Simulation summary

At the optB88-vdW level, L12 MnPt3 in Pm-3m (spins alternating (001) planes) shows a density of states within about 0.4 eV of the Fermi level of 0.910 states/eV per atom, a largest spin moment on one atom of 3.728 μB and an energy relative to the ferromagnetic start of 27.63 meV per Mn atom. In the lab, MnPt3 (Cu3Au type, Pm-3m) shows an ordered moment of 3.64 μB (for Mn, ordered state).
According to PBE, TiNbN<sub>2</sub> in P-6 has a density of states within about 0.4 eV of the Fermi level of 0.411 states/eV per atom.
According to vdW-DF-C09, Ti<sub>2</sub>SSe<sub>3</sub> in P3m1 has a density of states within about 0.4 eV of the Fermi level of 0.300 states/eV per atom.
At the rev-vdW-DF2 level, Mo<sub>2</sub>WTaN<sub>2</sub> in P2<sub>1</sub>/m (+3% axial strain in the [100] direction) shows a density of states within about 0.4 eV of the Fermi level of 0.330 states/eV per atom.
At the PBE level, V<sub>3</sub>TaO<sub>8</sub> in Cmmm shows a density of states within about 0.4 eV of the Fermi level of 0.445 states/eV per atom, a spin polarisation near the Fermi level of 96.61 % and a largest spin moment on one atom of 1.382 μB.
According to r2SCAN+D3(BJ), ReNbS<sub>2</sub>Te<sub>2</sub> in Pmn2<sub>1</sub> has a density of states within about 0.4 eV of the Fermi level of 0.317 states/eV per atom.
According to r2SCAN, Ni<sub>4</sub>Mn<sub>4</sub>Co<sub>4</sub>Cu<sub>3</sub>Fe in I4mm (at p = 10 GPa) has a density of states within about 0.4 eV of the Fermi level of 0.691 states/eV per atom, a spin polarisation near the Fermi level of -31.22 % and a largest spin moment on one atom of 3.239 μB.
According to PBEsol, ZrNbO<sub>4</sub> in Pc has a density of states within about 0.4 eV of the Fermi level of 0.436 states/eV per atom.
At the SCAN level, AuAgSn2 in P3m1 shows a density of states within about 0.4 eV of the Fermi level of 0.343 states/eV per atom.
At the PBEsol level, Mo<sub>3</sub>WO<sub>8</sub> in Cmmm shows a density of states within about 0.4 eV of the Fermi level of 0.310 states/eV per atom.
At the PBEsol level, PtCo<sub>3</sub>RuSi<sub>10</sub> in Imm2 shows a density of states within about 0.4 eV of the Fermi level of 0.383 states/eV per atom.
According to LDA, ScBN<sub>2</sub> in P-62m has a density of states within about 0.4 eV of the Fermi level of 0.231 states/eV per atom.